Q: What does PBEsol on HSE06 geometries give for a defect pair of beryllium replacing gallium and aluminum replacing gallium (Be(Ga)–Al(Ga)) in β-Ga2O3 (charge 0, spin 1/2, on the Ga site with 4 O at a mean 1.84 Å and the Ga site with 6 O at a mean 2.00 Å, about C1 symmetry, nucleus: Be with 3 O at 1.60 to 1.65 Å, part of the defect, 2.01 Å from the atom with the most spin)?
A: The isotropic part of the beryllium-9 hyperfine coupling tensor is 2.07 MHz, the dipolar hyperfine coupling constant T of ⁹Be (A∥ = a_iso + 2T) is -0.61 MHz, the ⁹Be quadrupole coupling constant is 1.19 MHz and the spin density integrated over the atom's Voronoi cell is -0.007 electrons.

Q: What does HSE06 hybrid DFT give for a defect pair of beryllium replacing gallium and boron replacing gallium (Be(Ga)–B(Ga)) in GaN (charge 0, spin 1/2, about Cs symmetry, nucleus: Be with 3 N at 1.70 to 1.71 Å, part of the defect, 2.83 Å from the atom with the most spin)?
A: The isotropic part of the beryllium-9 hyperfine coupling tensor is 0.67 MHz, the dipolar hyperfine coupling constant T of ⁹Be (A∥ = a_iso + 2T) is -0.48 MHz, the ⁹Be quadrupole coupling constant is 2.16 MHz, the EFG asymmetry (V_xx − V_yy)/V_zz is 0.01, the spin density integrated over the atom's Voronoi cell is 0.006 electrons and the l = 0 projected spin population in the atom's PAW sphere is -0.001 electrons.

Task: estimate the HSE06 hybrid DFT result for the beryllium–vacancy pair (V(C)–Be(C)) in C in Fd-3m, #227 (charge -2, spin 1, about C3v symmetry, nucleus: Be with 3 C at 1.73 Å, part of the defect, 2.32 Å from the atom with the most spin).
Answer: isotropic part of the beryllium-9 hyperfine coupling tensor 6.05 MHz, dipolar hyperfine coupling constant T of ⁹Be (A∥ = a_iso + 2T) -0.23 MHz, ⁹Be quadrupole coupling constant 1.18 MHz, EFG asymmetry (V_xx − V_yy)/V_zz 0.00, spin density integrated over the atom's Voronoi cell -0.018 electrons and l = 0 projected spin population in the atom's PAW sphere -0.009 electrons

Q: What does PBEsol on HSE06 geometries give for beryllium replacing silicon (Be(Si)) in 4H-SiC (4H polytype, charge 0, spin 1, on the hexagonal site of Si, about Cs symmetry, nucleus: Be with 3 C at 1.77 to 2.06 Å, part of the defect, 2.06 Å from the atom with the most spin)?
A: The isotropic part of the beryllium-9 hyperfine coupling tensor is 1.30 MHz, the dipolar hyperfine coupling constant T of ⁹Be (A∥ = a_iso + 2T) is 0.52 MHz, the ⁹Be quadrupole coupling constant is -1.08 MHz and the spin density integrated over the atom's Voronoi cell is 0.093 electrons.